Calculated properties

compound; symmetry; system; theory; remark; E − E(most stable terrace site) [eV]
copper; Fm-3m; B adatom on the (111) surface, B adsorbed in the fcc site at the terrace center, coordinated to 3 terrace Cu atoms, on unreconstructed stepped (557) with 12.4 Å terraces and close-packed, square-microfacet A steps, one B every 7.6 Å along the step direction; DFT (PBEsol); not checked against measurements; 0.00